{"compound": "Ba2MnO8ReSr", "space_group": "R3m, No. 160", "method": "DFT (PBEsol)", "mean atomic volume [Å3/atom]": 15.5}
{"compound": "AlIn3N2PSb", "space_group": "Cm, No. 8", "method": "PET-OMAD-S (machine-learned potential)", "mean atomic volume [Å3/atom]": 20.5}
{"compound": "W4AlGe", "space_group": "I422", "system": "on the lattice of Ta4AlGe", "method": "DFT-LDA", "DOS within ~0.2 eV of EF [states/eV per atom]": 0.769}
{"compound": "Sc4Hf2AlInC2", "space_group": "I4/mmm", "method": "hybrid DFT (HSE06)", "mean atomic volume [Å3/atom]": 18.1}
{"compound": "sodium carbodiimide (Na2CN2)", "space_group": "C2/m, No. 12", "method": "DFT (PBEsol)", "formation enthalpy [eV per atom]": -0.50}
{"compound": "BiInO6SbY", "space_group": "R3, No. 146", "system": "P = 2 GPa", "method": "DFT-LDA", "calculated bandgap [eV]": 2.37}
{"compound": "Ag4SSe3Sn2Te2", "space_group": "P1, No. 1", "method": "optPBE-vdW", "formation enthalpy [eV per atom]": -0.18}
{"compound": "In2GaAsPSb", "space_group": "Cm", "method": "DFT (PBEsol)", "formation enthalpy [eV per atom]": -0.17}
{"compound": "AlNaO6PbSn", "space_group": "R3, No. 146", "method": "TASK", "electron effective mass [m_0]": 0.34}
{"compound": "B2NP", "space_group": "P-4m2, No. 115", "system": "+2.4% (110) biaxial strain, out-of-plane dimension fixed", "method": "vdW-DF2", "strain energy [meV per atom]": 16.46, "mean in-plane normal stress in the tension-positive convention [GPa]": 11.79}
{"compound": "Rb2PdOSe", "space_group": "Imm2", "method": "DFT (r2SCAN)", "remark": "doubtful: differences from other cells or methods may come from unequal k-meshes, smearings or other settings", "static dielectric constant ε0": 9.0}
{"compound": "indium gallium zinc oxide (InGaZnO4)", "space_group": "R3m, No. 160", "system": "+3% [0001]/[11-20] shear strain", "method": "PBEsol on HSE06 bands + SOC", "directionally averaged electron mobility at 300 K [cm²/Vs]": 325.9, "observed": "InGaZnO4 (amorphous): electron mobility 19 cm²/(V s) (Hall mobility, high-quality film, annealed at 400 C)"}
{"compound": "VRu2Si (vanadium ruthenium silicide)", "space_group": "P4/mmm, No. 123", "method": "DFT-LDA", "Debye temperature from elastic wave velocities [K]": 543.9}
{"compound": "AsCa2NaRbSb", "space_group": "P4mm, No. 99", "method": "DFT-LDA", "formation enthalpy [eV per atom]": -0.80}
{"compound": "As4GaIn4Sb", "space_group": "R3m, No. 160", "method": "PET-MAD-S 1.6 (machine-learned potential)", "mean atomic volume [Å3/atom]": 28.5}
{"compound": "anti-CdCl2-type yttrium hypocarbide", "system": "+1.6% (0001) biaxial strain, out-of-plane dimension fixed", "method": "optB88-vdW", "DOS within ~0.2 eV of EF [states/eV per atom]": 0.951, "average Fermi velocity [10⁵ m/s]": 2.031, "strain energy [meV per atom]": 6.814, "mean in-plane normal stress in the tension-positive convention [GPa]": 2.973}
{"compound": "PtIrAl2 intermetallic", "space_group": "Fm-3m, No. 225", "method": "DFT (r2SCAN)", "crystal density [g/cm^3]": 13.12, "average nearest-neighbor distance [Å]": 2.627, "lattice constant a [Å]": 6.067, "mean bond length between the Ir site and its 8 nearest neighbours [Å]": 2.627}
{"compound": "Rb2AsOF5", "space_group": "I4mm", "system": "-0.5% biaxial strain in the (110) plane", "method": "DFT (r2SCAN)", "lattice constant a [Å]": 5.905, "unit-cell parameter c [Å]": 8.947, "crystal density [g/cm^3]": 3.800, "average nearest-neighbor distance [Å]": 2.036, "minimum first-shell coordination distance d_min of Rb [Å]": 2.989, "maximum first-shell bond length around rubidium [Å]": 3.150}
{"compound": "As2Hf2Se", "space_group": "P-3m1, No. 164", "method": "DFT (r2SCAN)", "crystal density [g/cm^3]": 8.545, "average nearest-neighbor distance [Å]": 2.699, "lattice constant a [Å]": 4.225, "unit-cell parameter c [Å]": 7.363, "mean bond length between the As site and its 4 nearest neighbours [Å]": 2.653}
{"compound": "PtPdSn intermetallic", "space_group": "C2/m, No. 12", "method": "DFT (r2SCAN)", "crystal density [g/cm^3]": 13.58, "average nearest-neighbor distance [Å]": 2.734, "lattice constant a [Å]": 9.522, "lattice constant b [Å]": 3.973, "unit-cell parameter c [Å]": 5.584, "angle between the a and c axes of the conventional cell [°]": 103.3}
{"compound": "Cs2MgPbSe2S2", "space_group": "C2", "method": "SevenNet-l3i5 (machine-learned potential)", "mean atomic volume [Å3/atom]": 34.7}
{"compound": "SrMgZn2Ga", "space_group": "Imm2", "method": "DFT (PBEsol)", "lowest optical phonon frequency at Γ (imaginary shown as negative) [cm⁻¹]": 92.25, "λep": 0.496, "electronic MFP λe (T = 300 K) [nm]": 6.664}
{"compound": "Be2MgS2Se2Zn", "space_group": "P2, No. 3", "method": "r2SCAN+D3(BJ)-ATM", "static dielectric constant ε0": 8.0}
{"compound": "BaNiZn", "space_group": "P63/mmc", "method": "DFT (PBEsol)", "DOS within ~0.2 eV of EF [states/eV per atom]": 0.509, "direction-averaged Drude plasma frequency [eV]": 3.829, "Drude ħω_p (ab-plane component) [eV]": 3.936, "c-axis Drude plasma frequency [eV]": 3.606, "orientationally averaged ρλ figure of merit [10⁻¹⁶ Ω m²]": 18.00, "(ρλ)_ab [10⁻¹⁶ Ω m²]": 17.59}